| Formula | Space group | Case | Method | Remark | Result |
|---|---|---|---|---|---|
| Hf12Co15Al32 | P4/mmm | neutral Co-site vacancy (VCo) | DFT (r2SCAN) | - | change of the net moment by a vacancy 6.4 μB |
| Pt2NiGa | P4/mmm | - | DFT (r2SCAN) | - | formation energy -0.47 eV/atom |
| In4SnSe2S6 | Pmma | - | r2SCAN+rVV10 | - | formation energy -0.69 eV/atom |
| Ni3In2Ge | P6/mmm | - | DFT (r2SCAN) | - | shear modulus 52 GPa; Young's modulus 138 GPa |
| Y2Te2O7 | P2/c | - | r2SCAN, of the electrons alone, at long wavelengths | - | birefringence 0.140; refractive index 2.050 |
| CaSm2NiO6 | P21/c | - | DFT (r2SCAN) | 4f levels left out | calculated band gap 1.94 eV |
| (1 0 0)-oriented CaCdHf2O6 surface | Pmc21 | - | DFT (r2SCAN) | - | surface energy 1.27 J/m2 |
| Pt7RhO15F | P31 | (10-10) surface | DFT (r2SCAN) | may be polar | surface energy 1.66 J/m2 |
| (0 0 1)-oriented Li4Ca3Ge2N6 surface | C2/m | - | DFT (r2SCAN) | - | surface energy 0.97 J/m2 |
| ZrSnO4 | P2/c | - | DFT (r2SCAN) | - | shear modulus 79 GPa; Young's modulus 208 GPa |
| (1 0 0)-oriented MgIr2Be2 surface | P4/mbm | - | DFT (r2SCAN) | - | work function 3.56 eV |
| (01-12)-oriented CaSnF6 surface | R-3 | against: Si | DFT (r2SCAN) | - | semilocal ionisation energy 10.64 eV; semilocal electron affinity 3.97 eV |